{"compound": "SiGe (F-43m) with a substitutional lead concentration of 1.5×10²¹ cm⁻³ (6.25% of the germanium sublattice)", "system": "chemically ordered alloy, periodic neutral impurities, r2SCAN lattice of the undoped host, spin-orbit coupling neglected", "method": "r2SCAN", "remark": "not checked against measurements", "energy of the L-point electron valley measured from the conduction-band edge, without doping [eV]": 0.421, "doping-induced shift of the L valley relative to the conduction band edge [eV]": 0.026}
{"compound": "B3C4Lu4", "space_group": "P-1", "system": "r²SCAN geometry, a < b < c setting", "method": "r2SCAN + spin-orbit coupling", "average Fermi velocity [×10⁵ m/s]": 6.28}
{"compound": "GaAs (F-43m) with C on 6.25% of the As sites (1.4×10²¹ cm⁻³)", "system": "periodic array of neutral dopants, at the undoped r2SCAN lattice, no spin-orbit coupling", "method": "LAK on r2SCAN geometries", "remark": "not checked against measurements", "free holes per dopant": 1}
{"compound": "gas-phase ion-pair formation e⁻ + Rh(Me-amd)(C2H4)2 → Rh(Me-amd)(C2H4)⁻ + C2H4⁺ + e⁻", "system": "Me-amd: N,N'-dimethylacetamidinato", "method": "PBE0-D3(BJ)//ωB97X-D3(BJ)", "remark": "not checked against measurements", "thermochemical threshold at 0 K [eV]": 11.12}
{"compound": "Ru(0001) with adsorbed cyclo-C(CH2CH3)(O)CHCHCHCH", "method": "rev-vdW-DF2", "remark": "this method missed its lab check", "formation energy relative to CH4(g), H2O(g) and H2(g) [eV]": 5.37}
{"compound": "Ga2O3 with an amorphous structure", "system": "O atom (neighbours Ga at 1.89 Å (which has 4 O), Ga at 2.05 Å (5 O); H at 1.005 Å; 1.01 Å from the defect) at interstitial H (charge 0; as a hydroxyl; nearest metals Ga at 2.1 Å, Ga at 2.4 Å, Ga at 2.6 Å, Ga at 2.9 Å and Ga at 3.4 Å)", "method": "HSE06 on r2SCAN geometries", "remark": "a learned potential made the glass; this form is never the stable one in HSE06", "s-orbital spin population in the atom's PAW sphere [electrons]": 0.011, "on-site p spin magnetisation within the PAW radius [electrons]": 0.071}
{"compound": "inverse perovskite Ca3NTl", "system": "relaxed using the r2SCAN functional", "method": "LAK + Boltzmann transport with a constant mean free path", "remark": "not checked against measurements", "transverse orbital magnetoresistance Δρ/ρ at Bλ = 100 T nm (averaged over three axes) [%]": 1.1, "transverse orbital magnetoresistance Δρ/ρ at Bλ = 1000 T nm (averaged over three axes) [%]": 26, "orbital Δρ/ρ (B ∥ I, three-axis average, Bℓ = 100 T nm) [%]": 0.050, "orbital Δρ/ρ (B ∥ I, three-axis average, Bℓ = 1000 T nm) [%]": 1.0}
{"compound": "W(CO)6 adsorbed on OH-terminated amorphous HfO2 (6.7 OH nm⁻²)", "system": "coverage 0.84 × 10¹⁴ cm⁻², molecular state", "method": "ωB97M-V//r2SCAN+rVV10", "remark": "not checked against measurements; one small patch, and a learned potential made the glass", "adsorption energy (negative if bound) [eV]": -0.82}
{"compound": "splitting of Si(OH)F2–CH3 (a cluster mimicking low-k organosilica) at the Si–C bond by HF under aqueous conditions", "system": "associative attack at 1 molar etchant, with 3 more water molecules included explicitly", "method": "r2SCAN-D4/SMD//B3LYP-D4", "remark": "this method missed its lab check", "reactant-complex free energy at 25 °C, referenced to the free reactants [kJ mol⁻¹]": 19.2, "free energy of TS1 with respect to the isolated reactants at 25 °C (Si–F formation with 2 H transfers) [kJ mol⁻¹]": 52.2, "ΔG(separated reactants → intermediate adduct) at 25 °C [kJ mol⁻¹]": 26.2, "ΔG(25 °C) for separated reactants → TS2 (2 H transfers accompanying Si–C cleavage) [kJ mol⁻¹]": 130.4, "relative free energy of the product complex (PC) at 25 °C, with the sum of the isolated reactants set to zero [kJ mol⁻¹]": -68.2}
{"compound": "gaseous AlMe(OH)2", "system": "name: dihydroxo(methyl)aluminium", "method": "ωB97M-V//ωB97X-D3(BJ)", "remark": "not checked against measurements; the ion is at best metastable", "electron affinity (adiabatic) [eV]": -0.18, "vertical detachment energy of the anion [eV]": 0.59}
{"compound": "reaction [Fe(C2H3N3)(H2O)5]²⁺ ⇌ [Fe(C2H2N3)(H2O)5]⁺ + H⁺ in aqueous solution", "system": "ligand, in any protonation state: 1,2,4-triazole", "method": "ωB97M-V/SMD//B3LYP-D4 with no outer waters and a literature proton hydration energy", "remark": "this method missed its lab check; the method's mean absolute error on like measurements is 4.1 log units", "acid dissociation exponent at 25 °C": 6.7, "standard Gibbs free energy of reaction at 25 °C [kJ mol⁻¹]": 38.3}
{"compound": "the aqueous oxidation of the Ge-Si bond of Ge(SiH3)(OH)2-SiH3 (a cluster model of SiGe) by H2O2 with H3O⁺", "system": "3 further explicit waters, etchant at 1 mol/L, its parts already together, multistep oxidation", "method": "B3LYP-D4/C-PCM", "remark": "this method missed its lab check; ωB97M-V's barriers for Ge and SiGe are far above those from measured etch rates", "ΔG(lower → upper point) at T = 25 °C using the barrier-determining pair from ωB97M-V [kJ mol⁻¹]": 74.4}
{"compound": "SiCl2CH2CHCH2(ads) on the mixed Ni–Si termination of NiSi(010) (unit cell edges b < a < c)", "method": "rev-vdW-DF2", "remark": "this method missed its lab check", "formation energy relative to CH4(g), SiH4(g), HCl(g) and H2(g) [eV]": -1.39}
{"compound": "C15 Laves phase TaV2", "system": "relaxed using the r2SCAN functional", "method": "PBEsol + Boltzmann transport with a constant mean free path", "remark": "not checked against measurements", "transverse orbital magnetoresistance Δρ/ρ at Bλ = 100 T nm (averaged over three axes) [%]": 2.3, "transverse orbital magnetoresistance Δρ/ρ at Bλ = 1000 T nm (averaged over three axes) [%]": 48, "orbital Δρ/ρ (B ∥ I, three-axis average, Bℓ = 100 T nm) [%]": 1.1, "orbital Δρ/ρ (B ∥ I, three-axis average, Bℓ = 1000 T nm) [%]": 18}
{"compound": "rock-salt Ga0.75Sc0.25N doped with 2.08 at.% Y (cation basis)", "system": "σ = 0, single SQS configuration, Ga35Sc12YN48", "method": "PBEsol", "remark": "the same calculation in r2SCAN+rVV10 missed its lab check", "energy relative to the wurtzite-type (B4) structure [meV per formula unit]": 428.8}
{"compound": "gaseous In(SiH3)2", "system": "name: bis(silyl)indium", "method": "ωB97X-D3(BJ)", "zero-point energy EZP [eV]": 1.316}
{"compound": "hydrogen-terminated germanium (100) 2×1 surface with one hydrogen atom on every dimer atom", "system": "ordered monolayer of the alkene C6H12 (Ge-H* + R-CH=CH2 → Ge-CH2CH2R*, R = butyl), 3.13 molecules/nm², 1 per cell", "method": "r2SCAN+rVV10 on rev-vdW-DF2 geometries", "remark": "this kind of calculation missed its lab check; such changes were mostly too negative", "Φ_coated − Φ_uncoated (step in E_vac at zero band bending) [eV]": -0.65}
{"compound": "a-InGaO (In:Ga = 3:1)", "system": "O atom (bonded to 2 In and 1 Ga; 1.70 Å from the defect) at an O vacancy holding two H (charge +2; as one H on metal and a hydroxyl; the missing O was bonded to 1 In and 2 Ga; nearest metals Ga at 1.7 Å, Ga at 2.2 Å, In at 2.4 Å, In at 3.2 Å and Ga at 3.4 Å)", "method": "r2SCAN", "remark": "not checked against measurements; a learned potential made the glass; includes a lasting rearrangement of the glass; without the cell's charged background, about 0.2 eV higher per unit of positive charge; with the core hole its sign may differ", "initial-state contribution to the O 1s binding energy shift from the average over O atoms in the defect-free film [eV]": -0.06, "O 1s BE shift (initial state only, same atom, defective minus pristine) [eV]": 0.04}
{"compound": "solid C9H27PSi3 (SMILES C[Si](C)(C)P([Si](C)(C)C)[Si](C)(C)C)", "system": "molecular crystal in the P21/c structure, primitive cell of 4 formula units", "method": "rev-vdW-DF2", "remark": "this method missed its lab check on differences between like compounds; probably too high, as the crystal has no thermal expansion or disorder", "ΔS_sub(298 K, 1 bar) [J/(mol K)]": 207}
{"compound": "undoped tetragonal Hf0.75Zr0.25O2 (P42/nmc) with charge-uncompensated vacancies on 6.25% of O sites", "system": "σ = 0, single SQS configuration, Hf24Zr8O60", "method": "r2SCAN+rVV10", "effective coordination number of Hf": 6.3, "mean bond distance of Hf to its bonded neighbours [angstrom]": 2.127, "effective coordination number of Zr": 5.8, "mean bond distance of Zr to its bonded neighbours [angstrom]": 2.155, "effective coordination number of O": 3.3, "mean bond distance of O to its bonded neighbours [angstrom]": 2.134}
{"compound": "interstitial Mo in OSG (SiCOH) (a quarter of bridging linkages CH2)", "system": "in charge state +3, EF = (E_VBM + E_CBM)/2, averaged over the most favourable site per cell", "method": "r2SCAN+rVV10 on r2SCAN geometries", "remark": "not checked against measurements; the glass is a bond-switching model", "E_sol vs. bulk Mo [eV]": 9.52, "solution energy relative to an isolated Mo atom [eV]": 3.54}
{"compound": "thermal ALD of Mo on Mo(111) from Mo((CH3)3CN)2(N(CH3)2)2, then O3", "system": "doses: 10 Pa for 2 s then 100 Pa for 10 s, with 5 s purges", "method": "a mean-field microkinetic model on rev-vdW-DF2 (worse than guessing on published processes)", "remark": "this model missed its lab check; the model has no sink for the precursor's carbon, so any that stays limits growth; saturation is unsure, as dense layers rebuild the surface; no growth of Mo, with solid MoO2 favoured; that may be false, as this functional puts deposition too far uphill", "net growth per cycle of molybdenum at a deposition temperature of 100 °C [atoms/nm²]": 0.00, "net growth per cycle of molybdenum at a deposition temperature of 200 °C [atoms/nm²]": 0.00, "net growth per cycle of molybdenum at a deposition temperature of 300 °C [atoms/nm²]": 0.00}
{"compound": "gas-phase dissociative ionization e⁻ + AlH(iBu) → AlH⁺ + iBu + 2 e⁻", "method": "PBE0-D3(BJ)//ωB97X-D3(BJ)", "remark": "not checked against measurements", "thermochemical threshold at 0 K [eV]": 10.02}
{"compound": "Ir substituting for Al at the Σ3 (111)[1-10] symmetric tilt grain boundary in IrAl with the CsCl structure", "system": "antisite coverage of 1 atom per 0.62 nm²", "method": "RPBE", "remark": "not checked against measurements; the antisite atom relaxes over 1 Å off that site", "ΔE_seg for the lowest-energy segregation site, bulk IrAl substitutional reference (negative = attractive) [eV]": -1.46}
{"compound": "SiO2 on Si0.75Ge0.25(110) strained to the silicon lattice", "system": "Si dangling bond (backed by three Si, a centre of the Pb family) near the interface, Si0.75Ge0.25 side of interface 1, d = 1.0 Å", "method": "r2SCAN", "remark": "one site in one model; shallow levels aren't counted", "charge state with minimum formation energy at the Si0.75Ge0.25 VBM [e]": 0.00, "stable charge state at the CBM of Si0.75Ge0.25 [e]": -1}
{"compound": "Ba + Ta system (two neutral atoms in free space)", "system": "lowest unrestricted SCF solution located", "method": "scalar-relativistic ωB97M-V", "remark": "unlike r2SCAN's", "2M_S at R = 1.8 Å": 1, "2M_S at R = 2 Å": 1, "2M_S at R = 2.2 Å": 1}
{"compound": "Kr + Nb system (two neutral atoms in free space)", "system": "lowest-energy state found, with respect to the isolated atoms", "method": "scalar-relativistic r2SCAN", "remark": "not checked against measurements", "potential energy of interaction with the atoms 1.3 Å apart [eV]": 59.97, "potential energy of interaction with the atoms 1.4 Å apart [eV]": 40.95, "potential energy of interaction with the atoms 1.5 Å apart [eV]": 28.08, "potential energy of interaction with the atoms 1.6 Å apart [eV]": 19.17, "potential energy of interaction with the atoms 1.8 Å apart [eV]": 8.722, "potential energy of interaction with the atoms 2 Å apart [eV]": 3.744}
{"compound": "amorphous organosilicate dielectric (SiCOH) containing one -CH3 group per silicon atom (simulated as Si22C22O33H66)", "system": "reaction Si-CH3 + H2 → Si-H + CH4 of one molecule with one Si-CH3 bond, one representative 1.84 Å Si–C bond, first shell of attacked Si: 3 O + 1 C, of leaving C: 3 H + 1 Si at 110°, 111° and 113° from the bond, values for the reacted structure", "method": "r2SCAN+rVV10", "remark": "the glass is a bond-switching model", "interatomic distance from the attacked Si center to the attacking H of the reacting molecule [angstrom]": 1.47}
{"compound": "RuAl", "space_group": "Pm-3m", "system": "O trapped at a vacancy of Ru, O next to 2 Al and 3 Ru", "method": "r2SCAN", "partial charge on oxygen from Bader analysis [e]": -1.44, "volume of the O atom's Bader basin [Å^3]": 10.4}
{"compound": "Cu interstitial in a-Si4O5N2", "system": "in charge state -1, EF = (E_VBM + E_CBM)/2, averaged over the most favourable site per cell", "method": "r2SCAN+rVV10 on r2SCAN geometries", "remark": "not checked against measurements; a learned potential made the glass", "E_sol vs. bulk Cu [eV]": 1.83, "solution energy relative to an isolated Cu atom [eV]": -2.31}
{"compound": "atomic O adsorbed on bare GaN(10-10)", "system": "coverage 1.01 per nm²", "method": "r2SCAN+rVV10", "surface preparation energy (distortion to the adsorption geometry) [eV]": 0.47, "adsorbate-surface interaction energy relative to the deformed fragments [eV]": -3.75, "nonlocal dispersion contribution to the adsorption energy [eV]": -0.08, "ΔZPVE upon adsorption [eV]": 0.08, "highest adsorbate harmonic frequency [cm^-1]": 870}
{"compound": "m-O2Zr", "system": "Mn diffusing interstitially, path: the lowest for long-range travel along one line, charge +3", "method": "HSE06", "remark": "not checked against measurements", "Em [eV]": 2.70}